{"compound": "normal Ge–Ge bond carrying 2 additional F atoms close to the interface of GeO2 on Ge(001)", "system": "distance from interface 1 into the Ge: 1.1 Å", "method": "r2SCAN", "remark": "one site in one model; one charge is only metastable; includes a wider rearrangement of the stack; the same calculation in HSE06 missed its lab check", "transition level above valence band of Ge (+2/+1) [eV]": -0.30, "transition level above valence band of Ge (+2/0) [eV]": -0.77, "transition level above valence band of Ge (+1/0) [eV]": -1.25}
{"compound": "fluorine–oxygen-vacancy complex in the vicinity of the Ge(001)–Al2O3 interface", "system": "interface 1 (upper Ge(001) against Al2O3) + 0.4 Å into a-Al2O3", "method": "HISS", "remark": "one site in one model; one charge is only metastable; includes a wider rearrangement of the stack; its depth differs with its charge; the same calculation in HSE06 missed its lab check", "transition level above valence band of Ge (-1/-2) [eV]": 1.29, "transition level above valence band of Ge (-1/-3) [eV]": 1.15}